Calculated properties

## clean molybdenum (110) surface, reaction Mo(NtBu)2(NMe2)2 → Mo(NtBu)(NMe2)2* + NtBu* (Mo(NtBu)2(NMe2)2 = bis(tert-butylimido)bis(dimethylamido)molybdenum) at a full inhibitor layer of bis(dimethylamino)dimethylsilane (bound by SiMe2(NMe2)2 → SiC6H17N2* + ½ H2; 2.0 per nm²), in-plane cell area 1.54 nm², pressure of the gas 10 Pa
transition-state theory on r2SCAN+rVV10 results
remark: not checked against measurements; from a constrained structure, not a true saddle; its electronic state is in doubt; with estimated vibrations
log10 of the prefactor of the reaction from the adsorbed state in s⁻¹ (250 °C): 9.5
log10 of the rate constant of the reaction from the adsorbed state in s⁻¹ (250 °C): -48.9

## BaSb2 (P21/m), DFT-r2SCAN optimised structure, b0 < a0 < c0
r2SCAN with spin–orbit coupling + Boltzmann transport with a constant relaxation time results
remark: the same calculation in r2SCAN missed its lab check on Hall coefficients for a constant mean free path; without dispersion, so weakly bound layers or chains may lie too far apart; its Fermi surface is small, so slight doping could change this greatly
ordinary weak-field Hall coefficient at 295 K (negative if electron-like) (averaged over directions): -251 ×10⁻¹⁰ m³/C